First-principles data

Compound; Symmetry; System; Theory; Remark; Total energy with respect to the NaCl-type structure [meV/atom]
h-MgO; -; -; r²SCAN; -; 61.92
anti-NiAs-type NbN; -; -; LDA; doubtful: it includes the strain energy of another functional's geometry; -175.1
CsCl; F-43m; -; SevenNet-l3i5 (machine-learned potential); -; 105.9
ErS; P63/mmc; -; PET-OMat-S (machine-learned potential); -; 108.1
LuS; F-43m; -; PET-MAD-S 1.6 (machine-learned potential); -; 560.0
HfN; P63mc; -; GGA-PBEsol; doubtful: it includes the strain energy of another functional's geometry; 512.4
NaI; Cmmm; -; r2SCAN+D4; doubtful: it relaxed to a cell whose proportions differ from the given one's by over 8%; 125.5
AlN; P63/mmc; -; PW91; doubtful: it includes the strain energy of another functional's geometry; 160.5
RbF; F-43m; -; r²SCAN; -; 122.4
CaS; F-43m; -; LDA; doubtful: it includes the strain energy of another functional's geometry; 364.9
γ-GeTe; Pnma; -; WC; doubtful: it includes the strain energy of another functional's geometry; 2.18
layered hexagonal ScN; -; wurtzite starting geometry; r²SCAN; doubtful: it includes the strain energy of another functional's geometry; 121.1